otherwise clean Si(001)-2×1 with one Ge atom in the nearest like top site not bonded to the site, reaction SiH2Cl* → SiHCl* + H* (decomposition of an adsorbed fragment; the group's H moves to a surface Si atom that is three or more bonds from its site, and its Si atom bonds to a surface Ge atom that is two bonds from its site) at the two atoms of one dimer (Si-SiH2Cl and Si-Cl), 2.36 nm² cell by HSE06-D3(BJ)//r2SCAN+rVV10 (remark: r2SCAN+rVV10 missed its lab check on barriers; a bare dimer is flat rather than buckled in some state; a spin crossing wasn't calculated; a structure isn't fully relaxed; the reference surface relaxed to a lower form) -> Ea 1.13 eV